{"formula": "m-ZrO2 (001) slab in vacuum (P21/c, 2 cation layers)", "case": "O → 2 F substitution, 2 per 27 Å² on each side", "xc": "PBEsol on r2SCAN+rVV10 geometries", "remark": "not checked against measurements; the bare film is only metastable", "ΔE per O → 2 F exchange vs. the bare slab (HF in, H2O out, negative if favorable) [eV]": -2.227}
{"formula": "freestanding Hf0.5Zr0.5O2 membrane with (100) faces and 6 cation layers, derived from the polar oIII polymorph (Pca2_1)", "case": "polar c axis, Hf planes alternating with Zr planes, every face carrying 1 units of 3 O exchanged for 2 N per 26 Å² cell", "xc": "LDA on r2SCAN+rVV10 geometries", "remark": "not checked against measurements; the bare film is only metastable", "net energy cost per swap of 3 O in the bare film for 2 N, supplied by NH3 with loss of H2O (negative if downhill) [eV]": 5.137}